formula; space group; system; method; work function φ [eV]
Sc-Zr-Ni-Al compound ScZrNi₄Al₂; No. 187; (0001) surface, top layer Ni, then Al; r2SCAN meta-GGA; 4.34